DFT results

| Formula | Space group | Theory | Remark | Mean atomic volume [Å^3/atom] |
|---|---|---|---|---|
| Rb2CuF5 | P4/mmm | SevenNet-l3i5 (machine-learned potential) | not the ground state | 19.1 |